Compound	System	Functional	Remark	Bond cleavage energy at 0 K [eV]
gas-phase dissociation TaCl3(NMe2) → TaCl2(NMe2) + Cl	-	CCSD(T)//ωB97X-D3(BJ)	not checked against measurements; a ground state's spin is unsure	4.52
the gas-phase dissociation SbMe2(NEtMe) → SbMe2 + NEtMe	-	ωB97M-V//ωB97X-D3(BJ)	not checked against measurements	2.19
gas-phase dissociation SbH2(NEt2) → SbH(NEt2) + H	-	PBE0-D3(BJ)//ωB97X-D3(BJ)	not checked against measurements	2.51
gas-phase dissociation SnMe2(tBu) → SnMe(tBu) + CH3	-	CCSD(T)//ωB97X-D3(BJ)	not checked against measurements	1.72
gas-phase dissociation AuMe(PF3) → AuMe + PF3	-	CCSD(T)//ωB97X-D3(BJ)	not checked against measurements	1.42
gas-phase dissociation BMe2(SiMe3) → BMe(SiMe3) + CH3	-	CCSD(T)//ωB97X-D3(BJ)	not checked against measurements	4.21
removal of CO from gaseous Cr(CO)5(OH2) to leave Cr(CO)4(OH2)	-	B2GP-PLYP-D3(BJ)//ωB97X-D3(BJ)	not checked against measurements	1.48
gas-phase dissociation Pt(NH2)(acac) → Pt(NH2) + acac	acac: acetylacetonato	PBE0-D3(BJ)//ωB97X-D3(BJ)	not checked against measurements	3.53